Simulation summary

## 4H-SiC, substitutional platinum impurity at the silicon site, 4H polytype, charge 0, spin 1, on the hexagonal site of Si, about Cs symmetry, nucleus: C with 3 Si at 1.85 to 1.86 Å and 1 Pt at 2.06 Å, 2.06 Å from the atom with the most spin
HSE06 hybrid DFT results
remark: the ground state is unsure
principal ¹³C hyperfine value (smallest in size): 4.13 MHz
principal ¹³C hyperfine value (middle in size): 8.22 MHz
principal ¹³C hyperfine value (largest in size): 38.2 MHz
core-polarization part of the isotropic ¹³C hyperfine coupling: -13.9 MHz

## C (Fd-3m), Pd on C's site, charge -2, spin 1, about C3v symmetry, nucleus: C with 4 C at 1.54 to 1.57 Å, 2.91 Å from the atom with the most spin, mean of 6 alike
HSE06 hybrid DFT results
principal ¹³C hyperfine value (smallest in size): 5.51 MHz
principal ¹³C hyperfine value (middle in size): 5.89 MHz
principal ¹³C hyperfine value (largest in size): 7.53 MHz
core-polarization part of the isotropic ¹³C hyperfine coupling: -0.43 MHz